First-principles data

gaseous Hf(OMe)3(OSiMe3), name: trimethoxo(trimethylsiloxo)hafnium by ωB97M-V//ωB97X-D3(BJ) (remark: not checked against measurements) => vertical IP 9.70 eV, first adiabatic ionization energy 8.83 eV
Rh(CH2CHCH2)(CO)2 + CH4 → RhH(CH2CHCH2)(CH3)(CO)2 (gas phase, oxidative addition) by PBE0-D3(BJ)//ωB97X-D3(BJ) (remark: the same calculation in ωB97M-V missed its lab check on transition metals' reaction enthalpies; a species has a lower, rearranged form) => H(products) − H(reactants) at 298 K 116.8 kJ mol⁻¹
zinc-blende GaAs [F-43m], Sn on Ga's site next to a vacancy of As, net spin 1 μB at charge +1 and 0 μB at charge 0, in a metastable form at charge +1 by HISS (remark: one charge is never the lowest (negative U); such values missed their lab check) => photon energy of vertical emission on electron capture at charge +1, if radiative 0.31 eV, vertical photoionization energy for electron emission from charge state 0 1.54 eV, vertical photoluminescence energy for hole capture at charge 0 0.18 eV, vertical excitation energy from the VBM to the defect level, initial charge state +1 1.41 eV
amorphous indium gallium zinc oxide with an atomic ratio of In:Ga:Zn = 2:1:1, In atom (bonded to 5 O; 3.92 Å from the defect) at an O vacancy holding one H (charge +1; as H on metal; the missing O was bonded to 1 In and 2 Ga; nearest metals Ga at 1.7 Å, Ga at 2.2 Å, In at 2.3 Å, In at 3.0 Å and Zn at 3.4 Å) by LAK on r2SCAN geometries (remark: such values missed their lab check, which had only other elements; a learned potential made the glass) => ¹¹⁵In NMR quadrupolar coupling parameter C_Q -81 MHz